Calculated properties

We ran r²SCAN on orthorhombic RhPtSb in Pnma, No. 62 and found that its bulk modulus is 171 GPa.